DFT results

Within HSE06-D3(BJ)//r²SCAN+rVV10, the etch step (*O)(*Si)(*SiF)SiF + HF(g) → (*O)(*Si)SiF2 + *SiHF (HF breaking the Si-Si dimer bond; O inserted in one of its back bonds) on silicon (100) surface in the 2×1 reconstruction with one fluorine atom at each end of every dimer (A_cell = 1.18 nm²) (remark: not checked against measurements) is found to have a ΔE_ads prior to reaction (< 0 when bound) of -0.27 eV and a ΔE_rxn from isolated reactants to product of -1.77 eV.
The reaction Si2H6(g) + Cl* → SiH3* + SiH3Cl(g) (exchange with a surface group; the two bonds swap partners) at a surface Ge atom next to Si on Cl-covered Si(001)-2×1 (2.36 nm² cell) was studied in rev-vdW-DF2//r²SCAN+rVV10 (remark: not checked against measurements), where its adsorption energy of the reactant before it reacts (negative values mean binding) equals -0.23 eV, its overall reaction energy, from separated reactants to separated products equals -0.66 eV and its energy of reaction from isolated reactants to adsorbed products, before any product desorbs equals -0.48 eV.
Within HSE06-D3(BJ)//r²SCAN+rVV10, the reaction SiMe3(NMe2) → SiMe3* + NMe2* (dissociative adsorption) on adsorbate-free β-Si3N4(0001) (in-plane supercell area 1.50 nm²) (remark: not checked against measurements) is found to have an adsorption energy of the reactant before it reacts (negative values mean binding) of -2.62 eV and an energy of reaction, from isolated reactants to product of -3.68 eV.
Within RPBE//r²SCAN+rVV10, the etch step (*O)3Ge(OH) + HCl(g) → (*O)3GeCl + H2O(g) (HCl replacing OH; Ge in place of the reacting Si atom) on α-cristobalite SiO2(101) with 4.9 single silanols per nm² (1.63 nm² cell) (remark: not checked against measurements) is found to have a ΔE_ads prior to reaction (< 0 when bound) of -0.11 eV, an energy of the separated products relative to the separated reactants of -0.19 eV, an energy of the separated products relative to the separated reactants for the best site found of -0.24 eV, a ΔE_rxn from isolated reactants to adsorbed products (before desorption) of -0.23 eV and a desorption energy of the gas-phase product of 0.04 eV.